First-principles data

Formula	System	Method	Remark	Result
reaction [Co(H2O)6]²⁺ + C5H7O2⁻ ⇌ [Co(C5H7O2)(H2O)4]⁺ + 2 H2O in aqueous solution	ligand, in any protonation state: acetylacetonate	ωB97M-V/C-PCM//B3LYP-D4 with no outer waters	the same calculation in ωB97M-V/SMD missed its lab check	base-10 logarithm of the binding constant K at 25 °C 18.9
[Y(H2O)8]^3+ + C2O4^2- = [Y(C2O4)(H2O)7]^+ + H2O (aqueous)	ligand, in any protonation state: oxalate	r²SCAN-D4/SMD//B3LYP-D4 with no outer waters	the same calculation in ωB97M-V/SMD missed its lab check; the method's mean absolute error on like measurements is 8.8 log units	base-10 logarithm of the binding constant K at 25 °C 12.9
[In(H2O)6]³⁺(aq) + C3H2O4²⁻(aq) ⇌ [In(C3H2O4)(H2O)4]⁺(aq) + 2 H2O	ligand, in any protonation state: malonate	r²SCAN-D4/SMD//B3LYP-D4 with 12 explicit outer waters	the same calculation in ωB97M-V/SMD missed its lab check; the method's mean absolute error on like measurements is 1.9 log units	base-10 logarithm of the binding constant K at 25 °C 9.2
reaction of [Mg(H2O)6]²⁺ with C6H4O2²⁻ in water to give [Mg(C6H4O2)(H2O)4] and 2 H2O	ligand, in any protonation state: catecholate	r²SCAN-D4/SMD//B3LYP-D4 with 12 explicit outer waters	the same calculation in ωB97M-V/SMD missed its lab check; the method's mean absolute error on like measurements is 1.9 log units	base-10 logarithm of the binding constant K at 25 °C 9.7
the aqueous equilibrium [Cu(H2O)4]⁺ + C2H3N3 ⇌ [Cu(C2H3N3)(H2O)2]⁺ + 2 H2O	ligand, in any protonation state: 1,2,3-triazole	PBE0-D3(BJ)/SMD//B3LYP-D4 with 12 explicit outer waters	the same calculation in ωB97M-V/SMD missed its lab check; the method's mean absolute error on like measurements is 2.2 log units	base-10 logarithm of the binding constant K at 25 °C 5.2
the aqueous equilibrium [Ni(H2O)6]²⁺ + HO2⁻ ⇌ [Ni(HO2)(H2O)5]⁺ + H2O	ligand, in any protonation state: peroxide	LC-ωPBE-D3(BJ)/SMD//B3LYP-D4 with no outer waters	the same calculation in ωB97M-V/SMD missed its lab check; the method's mean absolute error on like measurements is 8.8 log units	base-10 logarithm of the binding constant K at 25 °C 11.1
aqueous complexation reaction [Cu(H2O)6]2+ + C3H3NS = [Cu(C3H3NS)(H2O)5]2+ + H2O	ligand, in any protonation state: thiazole	ωB97M-V/C-PCM//B3LYP-D4 with no outer waters	the same calculation in ωB97M-V/SMD missed its lab check	base-10 logarithm of the binding constant K at 25 °C 5.2
the aqueous equilibrium [In(H2O)6]³⁺ + C2H3O3⁻ ⇌ [In(C2H3O3)(H2O)4]²⁺ + 2 H2O	ligand, in any protonation state: glycolate	PBE0-D3(BJ)/SMD//B3LYP-D4 with no outer waters	the same calculation in ωB97M-V/SMD missed its lab check; the method's mean absolute error on like measurements is 8.8 log units	base-10 logarithm of the binding constant K at 25 °C 9.9
aqueous complex-formation reaction Cu(H2O)4⁺ + HS⁻ = Cu(HS)(H2O)⁰ + 3 H2O	ligand, in any protonation state: sulfide	PBE0-D3(BJ)/SMD//B3LYP-D4 with no outer waters	the same calculation in ωB97M-V/SMD missed its lab check; the method's mean absolute error on like measurements is 8.8 log units	base-10 logarithm of the binding constant K at 25 °C 21.3
the aqueous equilibrium [Y(H2O)8]³⁺ + H3SiO4⁻ ⇌ [Y(H3SiO4)(H2O)7]²⁺ + H2O	ligand, in any protonation state: silicate	PBE0-D3(BJ)/SMD//B3LYP-D4 with no outer waters	the same calculation in ωB97M-V/SMD missed its lab check; the method's mean absolute error on like measurements is 8.8 log units	base-10 logarithm of the binding constant K at 25 °C 12.7
aqueous equilibrium [In(H2O)6]³⁺ + CN⁻ ⇌ [In(CN)(H2O)6]²⁺	ligand, in any protonation state: cyanide	ωB97M-V/SMD//B3LYP-D4 with 12 explicit outer waters	this method missed its lab check; the method's mean absolute error on like measurements is 1.8 log units	base-10 logarithm of the binding constant K at 25 °C 5.5; standard Gibbs free energy change for the reaction at 25 °C -31.4 kJ/mol
aqueous equilibrium [Zn(H2O)6]²⁺ + C10H12N2O8⁴⁻ ⇌ [Zn(C10H12N2O8)]²⁻ + 6 H2O	ligand, in any protonation state: ethylenediaminetetraacetate	r²SCAN-D4/SMD//B3LYP-D4 with 12 explicit outer waters	the same calculation in ωB97M-V/SMD missed its lab check; the method's mean absolute error on like measurements is 1.9 log units	base-10 logarithm of the binding constant K at 25 °C 31.8
[NiCl(H2O)5]⁺ + Cl⁻ ⇌ [NiCl2(H2O)4] + H2O in water	-	r²SCAN-D4/SMD//B3LYP-D4 with no outer waters	the same calculation in ωB97M-V/SMD missed its lab check; the method's mean absolute error on like measurements is 8.8 log units	base-10 logarithm of the binding constant K at 25 °C 6.1
reaction [Cu(H2O)6]²⁺ + C3H6NO2⁻ ⇌ [Cu(C3H6NO2)(H2O)3]⁺ + 3 H2O in aqueous solution	ligand, in any protonation state: L-alaninate	r²SCAN-D4/SMD//B3LYP-D4 with 12 explicit outer waters	the same calculation in ωB97M-V/SMD missed its lab check; the method's mean absolute error on like measurements is 1.9 log units	base-10 logarithm of the binding constant K at 25 °C 11.7
[Ru(H2O)6]³⁺(aq) + C2H8N2(aq) ⇌ [Ru(C2H8N2)(H2O)4]³⁺(aq) + 2 H2O	ligand, in any protonation state: ethylenediamine	ωB97M-V/C-PCM//B3LYP-D4 with no outer waters	the same calculation in ωB97M-V/SMD missed its lab check	base-10 logarithm of the binding constant K at 25 °C 34.5
aqueous equilibrium [YF4(H2O)3]⁻ + F⁻ ⇌ [YF5(H2O)]²⁻ + 2 H2O	-	ωB97M-V/C-PCM//B3LYP-D4 with no outer waters	the same calculation in ωB97M-V/SMD missed its lab check	base-10 logarithm of the binding constant K at 25 °C 13.2
reaction [Zn(NH3)3(H2O)3]²⁺ + NH3 ⇌ [Zn(NH3)4]²⁺ + 3 H2O in aqueous solution	-	ωB97M-V/SMD//B3LYP-D4 with 12 explicit outer waters	this method missed its lab check; the method's mean absolute error on like measurements is 1.8 log units	base-10 logarithm of the binding constant K at 25 °C 2.8; standard Gibbs free energy change for the reaction at 25 °C -16.0 kJ/mol
inner-sphere complexation of [YF(H2O)7]²⁺ with F⁻ in water to give [YF2(H2O)6]⁺ and H2O	-	DLPNO-CCSD(T)/CBS//B3LYP-D4 plus ωB97M-V/SMD solvation with no outer waters	the same calculation in ωB97M-V/SMD missed its lab check; the method's mean absolute error on like measurements is 9.5 log units	base-10 logarithm of the binding constant K at 25 °C 17.2
aqueous equilibrium [Sn(H2O)6]⁴⁺ + F⁻ ⇌ [SnF(H2O)5]³⁺ + H2O	-	DLPNO-CCSD(T)/CBS//B3LYP-D4 plus ωB97M-V/SMD solvation with no outer waters	the same calculation in ωB97M-V/SMD missed its lab check; the method's mean absolute error on like measurements is 9.5 log units	base-10 logarithm of the binding constant K at 25 °C 34.9
the aqueous equilibrium [Ag(H2O)5]⁺ + C5H7O2⁻ ⇌ [Ag(C5H7O2)(H2O)] + 4 H2O	ligand, in any protonation state: acetylacetonate	ωB97M-V/SMD//B3LYP-D4 with no outer waters	this method missed its lab check; the method's mean absolute error on like measurements is 8.1 log units; a structure keeps a stray imaginary mode	base-10 logarithm of the binding constant K at 25 °C 9.1; standard Gibbs free energy change for the reaction at 25 °C -51.8 kJ/mol
ligand substitution reaction [Au(NH3)(H2O)3]³⁺ + NH3 → [Au(NH3)2(H2O)2]³⁺ + H2O in water	-	ωB97M-V/SMD//B3LYP-D4 with 12 explicit outer waters	this method missed its lab check; the method's mean absolute error on like measurements is 1.8 log units; a structure keeps a stray imaginary mode	base-10 logarithm of the binding constant K at 25 °C 12.6; standard Gibbs free energy change for the reaction at 25 °C -72.0 kJ/mol
[Ru(H2O)6]^3+ + C7H5O2^- <=> [Ru(C7H5O2)(H2O)5]^2+ + H2O (aqueous)	ligand, in any protonation state: benzoate	PBE0-D3(BJ)/SMD//B3LYP-D4 with no outer waters	the same calculation in ωB97M-V/SMD missed its lab check; the method's mean absolute error on like measurements is 8.8 log units	base-10 logarithm of the binding constant K at 25 °C 16.9
the aqueous equilibrium [Ni(H2O)6]²⁺ + P2O7⁴⁻ ⇌ [Ni(P2O7)(H2O)4]²⁻ + 2 H2O	ligand, in any protonation state: pyrophosphate	PBE0-D3(BJ)/SMD//B3LYP-D4 with no outer waters	the same calculation in ωB97M-V/SMD missed its lab check; the method's mean absolute error on like measurements is 8.8 log units	base-10 logarithm of the binding constant K at 25 °C 29.6
ligand substitution in water ([Fe(C3H2O4)(H2O)4]⁺ + C3H2O4²⁻ ⇄ [Fe(C3H2O4)2(H2O)2]⁻ + 2 H2O)	ligand, in any protonation state: malonate	ωB97M-V/SMD//B3LYP-D4 with 12 explicit outer waters	this method missed its lab check; the method's mean absolute error on like measurements is 1.8 log units	base-10 logarithm of the binding constant K at 25 °C 7.5; standard Gibbs free energy change for the reaction at 25 °C -42.7 kJ/mol
the aqueous equilibrium [Sn(H2O)5]²⁺ + C3H2O4²⁻ ⇌ [Sn(C3H2O4)(H2O)2] + 3 H2O	ligand, in any protonation state: malonate	ωB97M-V/SMD//B3LYP-D4 with 12 explicit outer waters plus a DLPNO-CCSD(T) correction found without them	the same calculation in ωB97M-V/SMD missed its lab check; the method's mean absolute error on like measurements is 2.3 log units	base-10 logarithm of the binding constant K at 25 °C 8.1
[Ga(H2O)6]^3+ + HO2^- <=> [Ga(HO2)(H2O)5]^2+ + H2O (aqueous)	ligand, in any protonation state: peroxide	r²SCAN-D4/SMD//B3LYP-D4 with 12 explicit outer waters	the same calculation in ωB97M-V/SMD missed its lab check; the method's mean absolute error on like measurements is 1.9 log units	base-10 logarithm of the binding constant K at 25 °C 7.8
Cu(H2O)4+ + H2NSO3- = Cu(H2NSO3)(H2O)3 + H2O (aqueous)	ligand, in any protonation state: sulfamate	ωB97M-V/C-PCM//B3LYP-D4 with no outer waters	the same calculation in ωB97M-V/SMD missed its lab check	base-10 logarithm of the binding constant K at 25 °C 4.4
the aqueous equilibrium [Sn(H2O)5]²⁺ + C2H8N2 ⇌ [Sn(C2H8N2)(H2O)2]²⁺ + 3 H2O	ligand, in any protonation state: ethylenediamine	DLPNO-CCSD(T)/CBS//B3LYP-D4 plus ωB97M-V/SMD solvation with no outer waters	the same calculation in ωB97M-V/SMD missed its lab check; the method's mean absolute error on like measurements is 9.5 log units	base-10 logarithm of the binding constant K at 25 °C 17.4
the aqueous equilibrium [CrF4(H2O)2]⁻ + F⁻ ⇌ [CrF5(H2O)]²⁻ + H2O	-	LC-ωPBE-D3(BJ)/SMD//B3LYP-D4 with no outer waters	the same calculation in ωB97M-V/SMD missed its lab check; the method's mean absolute error on like measurements is 8.8 log units	base-10 logarithm of the binding constant K at 25 °C 9.1
[In(H2O)6]^3+ + C3H3N2^- <=> [In(C3H4N2)(OH)(H2O)4]^2+ + H2O (aqueous)	ligand, in any protonation state: imidazole	ωB97M-V/SMD//B3LYP-D4 with no outer waters	this method missed its lab check; the method's mean absolute error on like measurements is 8.1 log units	base-10 logarithm of the binding constant K at 25 °C 24.1; standard Gibbs free energy change for the reaction at 25 °C -137.7 kJ/mol
aqueous complexation reaction [Hg(NH3)2(H2O)3]2+ + NH3 = [Hg(NH3)3(H2O)2]2+ + H2O	-	PBE0-D3(BJ)/SMD//B3LYP-D4 with no outer waters	the same calculation in ωB97M-V/SMD missed its lab check; the method's mean absolute error on like measurements is 8.8 log units	base-10 logarithm of the binding constant K at 25 °C 2.9
reaction [Zn(H2O)6]²⁺ + C7H5N2⁻ ⇌ [Zn(C7H6N2)(OH)(H2O)2]⁺ + 3 H2O in aqueous solution	ligand, in any protonation state: benzimidazole	ωB97M-V/C-PCM//B3LYP-D4 with no outer waters	the same calculation in ωB97M-V/SMD missed its lab check	base-10 logarithm of the binding constant K at 25 °C 13.3